crystal	space group	system	method	magnetic-ion contribution to the states at the poorer edge of that gap [%]
hexagonal yttrium nickel gallium sulfide (Y₃NiGaS₇)	P6₃, No. 173	-	r²SCAN+DMFT at 600 K	30
rhombohedral magnesium ruthenium oxide (Mg₃RuO₆)	R-3, No. 148	-	r²SCAN+DMFT at 600 K	0.00
BaVO3	Pm-3m	-	PBEsol+DMFT at 600 K	0.00
monoclinic Ca₂RuO₄ (dicalcium ruthenate)	P2₁/c, No. 14	-	PBEsol+DMFT at 600 K	0.00
orthorhombic barium iron niobium oxide (Ba₄FeNbO₈)	Cmmm, No. 65	double counting: following, bands: pbesol, kelvin: 600	PBEsol+DMFT at 600 K	1
orthorhombic yttrium vanadium oxide (YVO₃)	Pnma, No. 62	-	PBEsol+DMFT at 600 K	84
Co3MnO8	P63mc	-	PBEsol+DMFT at 600 K	0.00
rhombohedral Fe₃O₈	R-3m, No. 166	-	PBEsol+DMFT at 600 K	0.00